DFT results

According to r2SCAN meta-GGA, HfPdZn [P4/mmm] has a DOS at E$_{F}$ of 0.29 per eV per atom. At the r2SCAN+U level, Li$_{4}$AlCrO$_{6}$ [C2] shows a m* of holes at 2° from the a-axis of 2.3 m_0, a hole effective mass at 2° from the normal to the ab plane of 3.6 m_0 and a b-axis hole effective mass of 4.4 m_0.